DFT results

Crystal  Case  Functional  Remark  ΔH_298 with respect to the isolated reactants [kJ/mol]
MoBr<sub>4</sub>···SiF<sub>2</sub> reactant complex on the gas-phase insertion pathway to Mo(SiBrF<sub>2</sub>)Br<sub>3</sub>  on the triplet surface  r2SCAN-D4//ωB97X-D3(BJ)  not checked against measurements  -24.0
product complex of the vapor-phase ligand redistribution Sn(C<sub>2</sub>H<sub>5</sub>)Cl<sub>3</sub> + Zn(C<sub>2</sub>H<sub>5</sub>)<sub>2</sub> → Sn(C<sub>2</sub>H<sub>5</sub>)<sub>2</sub>Cl<sub>2</sub> + Zn(C<sub>2</sub>H<sub>5</sub>)Cl  total electron spin 0  PBE0-D3(BJ)//ωB97X-D3(BJ)  not checked against measurements  -130.9
initial complex of MoF<sub>5</sub> with AlH(CH<sub>3</sub>)<sub>2</sub> on the gas-phase ligand-exchange pathway to MoHF<sub>4</sub> + Al(CH<sub>3</sub>)<sub>2</sub>F  doublet state  r2SCAN-D4//ωB97X-D3(BJ)  not checked against measurements  -131.1
reaction intermediate for the protolytic cleavage PtF<sub>6</sub> + HI → PtF<sub>5</sub>I + HF (gas phase)  triplet, whose only reacting bonds are the old Pt-F and the new H-F  r2SCAN-D4//ωB97X-D3(BJ)  not checked against measurements; strong spin-orbit coupling is left out  -149.8
product-side complex on the gas-phase ligand-exchange pathway from WH(O)2Cl + SiH4 to WH2(O)2 + SiH3Cl  calculated as a singlet  PW6B95-D3(BJ)//ωB97X-D3(BJ)  not checked against measurements  33.1
pre-reactive complex for the protonolysis reaction Sc(CH<sub>3</sub>O)<sub>2</sub>Br + CH<sub>3</sub>OH → Sc(CH<sub>3</sub>O)<sub>3</sub> + HBr in the gas phase  total electron spin 0  PW6B95-D3(BJ)//ωB97X-D3(BJ)  not checked against measurements  -104.4
RC for the gas-phase protolysis SnCl2 + (CH3)2NNH2 → Sn(CH3N(CH3)NH)Cl + HCl  calculated as a singlet  PW6B95-D3(BJ)//ωB97X-D3(BJ)  not checked against measurements  -108.5
ReCl5···(CH3)2NNH2 reactant complex on the gas-phase protonolysis pathway to Re(CH3N(CH3)NH)Cl4 + HCl  triplet electronic state  PW6B95-D3(BJ)//ωB97X-D3(BJ)  not checked against measurements; strong spin-orbit coupling is left out  -118.4
the reactant complex of the gas-phase insertion SiH(N(CH3)2)3 + SiCl2 → CH3N(CH3)Si(N(CH3)2)(SiHCl2)N(CH3)CH3  singlet  r2SCAN-D4//ωB97X-D3(BJ)  not checked against measurements  -83.3
product-side complex Ni(acac)I···SiH<sub>2</sub>IOC(CH<sub>3</sub>)(CHC(CH<sub>3</sub>)(O)) formed in the gas-phase ligand exchange of Ni(acac)2 with SiH<sub>2</sub>I<sub>2</sub>  triplet; acac: acetylacetonate  PW6B95-D3(BJ)//ωB97X-D3(BJ)  not checked against measurements; a ground state's spin is unsure  -96.9
product complex of the gas-phase ligand exchange Rh(acac)(cod) + AlI3 → Rh(cod)I + Al(acac)I2  singlet; acac: acetylacetonate, cod: 1,5-cyclooctadiene  ωB97M-V//ωB97X-D3(BJ)  not checked against measurements  -235.3
the reactant complex of the gas-phase protolysis WO(CH3O)2F2 + CH3OH → WO(CH3O)3F + HF  singlet  ωB97M-V//ωB97X-D3(BJ)  not checked against measurements  -71.5
intermediate of the gas-phase ligand exchange Sc(Me-amd)Cp2 + AlCl3 → Sc(Me-amd)CpCl + AlCpCl2  singlet, with both the old and the new bonds; Me-amd: N,N'-dimethylacetamidinate  ωB97M-V//ωB97X-D3(BJ)  not checked against measurements  -91.6
the reactant complex of the gas-phase protolysis IrCl3 + HN(CH3)2 → Ir(N(CH3)2)Cl2 + HCl  triplet  PBE0-D3(BJ)//ωB97X-D3(BJ)  not checked against measurements; strong spin-orbit coupling is left out  -190.9
initial complex of Ta(CH<sub>3</sub>)<sub>3</sub>Cl<sub>2</sub> with GeH<sub>4</sub> on the gas-phase ligand-exchange pathway to TaH(CH<sub>3</sub>)<sub>2</sub>Cl<sub>2</sub> + GeH<sub>3</sub>CH<sub>3</sub>  total electron spin 0  PW6B95-D3(BJ)//ωB97X-D3(BJ)  not checked against measurements  -8.9
an intermediate of the gas-phase ligand exchange Ru(EtCp)(dmpd) + AlCl3 → Ru(EtCp)Cl + Al(dmpd)Cl2  singlet, with both the old and the new bonds; dmpd: 2,4-dimethylpentadienyl  PW6B95-D3(BJ)//ωB97X-D3(BJ)  not checked against measurements  -62.3
reactant complex of the gas-phase ligand exchange TiCpCl3 + Al(CH3)3 → Ti(CH3)Cl3 + Al(CH3)2Cp  total electron spin 0  PW6B95-D3(BJ)//ωB97X-D3(BJ)  not checked against measurements  -41.3
pre-reactive complex for the protonolysis reaction TaBr<sub>3</sub>F<sub>2</sub> + HF → TaBr<sub>2</sub>F<sub>3</sub> + HBr in the gas phase  total electron spin 0  PBE0-D3(BJ)//ωB97X-D3(BJ)  not checked against measurements  -24.7
Nb(CH<sub>3</sub>)<sub>3</sub>Cl<sub>2</sub>···SiCl<sub>2</sub> reactant complex on the gas-phase insertion pathway to Nb(SiCl<sub>2</sub>CH<sub>3</sub>)(CH<sub>3</sub>)<sub>2</sub>Cl<sub>2</sub>  total electron spin 0  PW6B95-D3(BJ)//ωB97X-D3(BJ)  not checked against measurements  -23.6
initial complex of InHCl<sub>2</sub> with BH<sub>3</sub> on the gas-phase ligand-exchange pathway to InH<sub>2</sub>Cl + BH<sub>2</sub>Cl  total electron spin 0  ωB97M-V//ωB97X-D3(BJ)  not checked against measurements  -92.0
intermediate of the gas-phase reaction Hf(CH3)2Cp2 + SiCl(OSiH3)3 → Hf(CH3)2CpCl + Si(OSiH3)3(cyclo[CHCHCHCHCH])  singlet, whose only reacting bonds are the old Hf-C and the new Si-C; second reactant: a molecular model of a chloride; surface modeled: silica  PW6B95-D3(BJ)//ωB97X-D3(BJ)  not checked against measurements  125.1
product complex in the Nb(CH<sub>3</sub>O)<sub>4</sub>(HCHO) + H<sub>2</sub>O abstraction channel of the gas-phase Nb(CH<sub>3</sub>O)<sub>5</sub> + OH reaction  doublet state  PBE0-D3(BJ)//ωB97X-D3(BJ)  not checked against measurements  -147.3
reactant complex of the gas-phase protolysis Pt(MeCp)(CH3)(OH)2 + H2O → Pt(MeCp)(OH)3 + CH4  total electron spin 0  PBE0-D3(BJ)//ωB97X-D3(BJ)  not checked against measurements  -46.0
reactant complex of the gas-phase protolysis Sc(MeCp)3 + CH3OH → Sc(CH3O)(MeCp)2 + MeCpH  singlet; MeCpH: 1-methylcyclopentadiene  ωB97M-V//ωB97X-D3(BJ)  not checked against measurements  -58.2
reactant complex of the gas-phase oxidative addition Rh(hfac)(CO) + N2H4 → Rh(hfac)(NH2)2(CO)  singlet; hfac: hexafluoroacetylacetonate  r2SCAN-D4//ωB97X-D3(BJ)  not checked against measurements  -201.3
product complex for the gas-phase protonolysis reaction Pt(NH<sub>2</sub>)<sub>2</sub>F<sub>4</sub> + NH<sub>3</sub> → Pt(NH<sub>2</sub>)<sub>3</sub>F<sub>3</sub> + HF  total electron spin 0  r2SCAN-D4//ωB97X-D3(BJ)  not checked against measurements; spin-contaminated; a species has a lower, rearranged form  -91.8
the reactant complex of the gas-phase abstraction Al(CH3CH(CH3)O)(CH3)2 + H → Al(CH3CH(CH2)O)(CH3)2 + H2  doublet  PBE0-D3(BJ)//ωB97X-D3(BJ)  not checked against measurements  -31.8
pre-reactive complex for the protonolysis reaction Al(C<sub>2</sub>H<sub>5</sub>)F<sub>2</sub> + HF → AlF<sub>3</sub> + C<sub>2</sub>H<sub>6</sub> in the gas phase  total electron spin 0  r2SCAN-D4//ωB97X-D3(BJ)  not checked against measurements  -59.0
pre-reactive complex for the protonolysis reaction WO(CH<sub>3</sub>O)<sub>2</sub>Cl<sub>2</sub> + CH<sub>3</sub>OH → WO(CH<sub>3</sub>O)<sub>3</sub>Cl + HCl in the gas phase  total electron spin 0  PW6B95-D3(BJ)//ωB97X-D3(BJ)  not checked against measurements  -51.7
the reactant complex of the gas-phase ligand exchange MoH2(EtCp)2 + AlH3 → MoH3(EtCp) + AlH2(EtCp)  singlet  ωB97M-V//ωB97X-D3(BJ)  not checked against measurements  -100.3
product complex of the vapor-phase ligand redistribution IrF<sub>6</sub> + In(CH<sub>3</sub>)<sub>3</sub> → Ir(CH<sub>3</sub>)F<sub>5</sub> + In(CH<sub>3</sub>)<sub>2</sub>F  quartet spin state  PBE0-D3(BJ)//ωB97X-D3(BJ)  not checked against measurements; strong spin-orbit coupling is left out  -304.8
the product complex of the gas-phase ligand exchange Al(CH3CH(CH3)O)(CH3)2 + GeH4 → AlH(CH3)2 + GeH3OCH(CH3)2  singlet  PW6B95-D3(BJ)//ωB97X-D3(BJ)  not checked against measurements  17.4